DFT results

Task: estimate the vdW-DF2 result for a 2D sheet of ordered HfSe1.2Te0.8 (space group Cm, No. 8) (2 layers).
Answer: density of states within about 0.2 eV of the Fermi energy 0.124 states/eV per atom

Task: estimate the r2SCAN result for a (110) slab of AlGa2Sr (space group Pnma, No. 62) (9.1 Å film).
Answer: density of states within about 0.2 eV of the Fermi energy 0.411 states/eV per atom